low-density non-crystalline InGaZnO₄ (mass density 5.53 g/cm³), Zn atom (neighbours O at 1.91, 1.91, 1.93 and 2.09 Å; nearest metal Zn at 2.87 Å; 2.53 Å from the defect) at interstitial H (charge 0; as H on metal; nearest metals Zn at 1.8 Å, In at 2.4 Å, Zn at 2.5 Å, In at 2.9 Å and Ga at 3.2 Å)
functional: LAK on r2SCAN geometries
remark: a learned potential made the glass; the isotropic part lacks core polarization; this form is never the stable one in HSE06
isotropic ⁶⁷Zn hyperfine coupling: -8.9 MHz
principal ⁶⁷Zn hyperfine value (smallest in size): -8.3 MHz
principal ⁶⁷Zn hyperfine value (middle in size): -9.0 MHz
principal ⁶⁷Zn hyperfine value (largest in size): -9.4 MHz

amorphous phase of In-Ga-Zn-O with 1:3:6 cation stoichiometry, Zn atom (neighbours O at 1.94, 1.97, 2.00 and 2.37 Å; nearest metal Ga at 2.84 Å; 2.07 Å from the defect) at an O vacancy (charge +1; the missing O was bonded to 1 Ga and 3 Zn; nearest metals Ga at 1.7 Å, Zn at 2.1 Å, Zn at 2.4 Å, Zn at 2.7 Å and Zn at 3.3 Å)
functional: LAK on r2SCAN geometries
remark: not checked against measurements; a learned potential made the glass; the isotropic part lacks core polarization; this form is never the stable one in HSE06
isotropic ⁶⁷Zn hyperfine coupling: 19.1 MHz
principal ⁶⁷Zn hyperfine value (smallest in size): 14.9 MHz
principal ⁶⁷Zn hyperfine value (middle in size): 19.3 MHz
principal ⁶⁷Zn hyperfine value (largest in size): 23.0 MHz

amorphous Ga-Zn-O with Ga:Zn = 1:5, Zn atom (neighbours O at 1.93, 2.05, 2.12 and 2.13 Å; H at 1.70 Å; nearest metal Zn at 3.04 Å; 1.7 Å from the defect) at interstitial H (charge 0; as H on metal; nearest metals Zn at 1.7 Å, Zn at 1.7 Å, Ga at 2.9 Å, Zn at 3.0 Å and Zn at 3.1 Å)
functional: LAK on r2SCAN geometries
remark: a learned potential made the glass; the structure isn't a minimum in HSE06; the isotropic part lacks core polarization; this form is never the stable one in HSE06
isotropic ⁶⁷Zn hyperfine coupling: -33.3 MHz
principal ⁶⁷Zn hyperfine value (smallest in size): -14.3 MHz
principal ⁶⁷Zn hyperfine value (middle in size): -34.2 MHz
principal ⁶⁷Zn hyperfine value (largest in size): -51.5 MHz

amorphous Ga-Zn-O with Ga:Zn = 1:2, metal with the most spin at interstitial H (charge 0; with a neutral H atom or a hole on O)
functional: HSE06 on r2SCAN geometries
remark: not checked against measurements; a learned potential made the glass; the isotropic part lacks core polarization; such forms are almost never the stable ones; some sites aren't minima in HSE06; some sites ionize in HSE06
isotropic ⁶⁷Zn hyperfine coupling (mean over 8 sites where that is Zn): -38.0 MHz
isotropic ⁶⁷Zn hyperfine coupling (lowest of 8 sites where that is Zn): -65.0 MHz
isotropic ⁶⁷Zn hyperfine coupling (highest of 8 sites where that is Zn): 34.0 MHz
scatter (1σ) of the isotropic ⁶⁷Zn hyperfine coupling (over 8 sites where that is Zn): 32 MHz

amorphous Ga-Zn-O with Ga:Zn = 1:1, Zn atom (neighbours O at 1.89, 1.93 and 1.97 Å; nearest metal Ga at 2.77 Å; 3.61 Å from the defect) at an O vacancy holding one H (charge 0; as H on metal; the missing O was bonded to 1 Ga and 3 Zn; nearest metals Zn at 2.0 Å, Zn at 2.0 Å, Ga at 2.0 Å, Zn at 2.1 Å and Zn at 3.6 Å)
functional: LAK on r2SCAN geometries
remark: not checked against measurements; a learned potential made the glass; the isotropic part lacks core polarization; this form is never the stable one in HSE06
isotropic ⁶⁷Zn hyperfine coupling: 149 MHz
principal ⁶⁷Zn hyperfine value (smallest in size): 138 MHz
principal ⁶⁷Zn hyperfine value (middle in size): 139 MHz
principal ⁶⁷Zn hyperfine value (largest in size): 171 MHz